Calculated properties

Compound	System	Functional	Remark	Result
neutral Ge–Si bond hydrolysis in Ge(SiH₃)(OH)₂–SiH₃ (SiGe cluster model) in water	3 further explicit waters, in pure water, associative path	DLPNO-CCSD(T)/CBS//B3LYP-D4 plus ωB97M-V/SMD solvation	this method missed its lab check; ωB97M-V's barriers for Ge and SiGe are far above those from measured etch rates	Gibbs energy barrier at 25 °C (largest rise from the reactants or any minimum reached first) 174.9 kJ/mol; log10 of the Eyring rate per bond in s⁻¹ (25 °C, in pure water) -17.9
aqueous cleavage of the Si-O bond of Si(C3H7)(OH)2-OSiH3 (a cluster model of a low-k film or a silane's monolayer) by HF with H3O⁺	3 further explicit waters, etchant at 1 mol/L, its parts already together, associative path	r2SCAN-D4/SMD//B3LYP-D4	this method missed its lab check	Gibbs energy barrier at 25 °C (largest rise from the reactants or any minimum reached first) 66.6 kJ/mol; log10 of the Eyring rate per bond in s⁻¹ (25 °C, 1 mol/L of preassociated etchant) 1.1
breaking of the Ge-Si bond in a cluster model of SiGe, Ge(GeH₃)₂(OH)-SiH₃, on reaction with HF in the aqueous phase	3 further explicit waters, etchant at 1 mol/L, direct path with no adduct	PBE0-D3(BJ)/SMD//B3LYP-D4	this method missed its lab check; ωB97M-V's barriers for Ge and SiGe are far above those from measured etch rates	Gibbs energy barrier at 25 °C (largest rise from the reactants or any minimum reached first) 152.0 kJ/mol; log10 of the Eyring rate per bond in s⁻¹ (25 °C, 1 mol/L of etchant) -13.8
aqueous-phase Si–O bond scission in the SiO₂ cluster model Si(OH)₃-OSi(OH)₃ by HF in the presence of HCl	3 further explicit waters, etchant at 1 mol/L, its parts already together, an alternative to the lowest path found, associative path	LC-ωPBE-D3(BJ)/SMD//B3LYP-D4	this method missed its lab check	Gibbs energy barrier at 25 °C (largest rise from the reactants or any minimum reached first) 59.6 kJ/mol
the aqueous cleavage of the Si-O bond of Si(CH3)2(OH)-OSi(OH)3 (a cluster model of a low-k organosilicate) by F⁻	3 further explicit waters, etchant at 1 mol/L, direct path with no adduct	LC-ωPBE-D3(BJ)/SMD//B3LYP-D4	this method missed its lab check; a lower path may exist	Gibbs energy barrier at 25 °C (largest rise from the reactants or any minimum reached first) 114.4 kJ/mol; log10 of the Eyring rate per bond in s⁻¹ (25 °C, 1 mol/L of etchant) -7.3
hydrolytic Si–N scission mediated by aqueous H₃PO₄ in a Si(NHSiH₃)₂F-NHSiH₃ cluster representing silicon nitride	3 further explicit waters, etchant at 1 mol/L, associative path	r2SCAN-D4/SMD//B3LYP-D4	this method missed its lab check; ωB97M-V's Si-N barriers are far below those from measured etch rates	Gibbs energy barrier at 25 °C (largest rise from the reactants or any minimum reached first, even off the path) 52.7 kJ/mol; log10 of the Eyring rate per bond in s⁻¹ (25 °C, 1 mol/L of etchant) 3.6
aqueous Ge-H bond breaking on germanium (GeH(GeH₃)F-H cluster) with HF as the etching species	3 further explicit waters, etchant at 1 mol/L, associative path	ωB97M-V/SMD//B3LYP-D4	this method missed its lab check; ωB97M-V's barriers for Ge and SiGe are far above those from measured etch rates	Gibbs energy barrier at 25 °C (largest rise from the reactants or any minimum reached first) 126.5 kJ/mol; log10 of the Eyring rate per bond in s⁻¹ (25 °C, 1 mol/L of etchant) -9.4; log10 of the second-order Eyring rate constant per bond in L mol⁻¹ s⁻¹ (25 °C, dilute limit) -9.4
the aqueous oxidation of the Si-H bond of Si(GeH3)(SiH3)(OH)-H (a cluster model of SiGe) by peracetic acid	3 further explicit waters, etchant at 1 mol/L, a second alternative to the lowest path found, one-step oxidation	ωB97M-V/SMD//B3LYP-D4	this method missed its lab check; probably too high, as this functional overestimates saddles with a long O-O bond	Gibbs energy barrier at 25 °C (largest rise from the reactants or any minimum reached first) 130.5 kJ/mol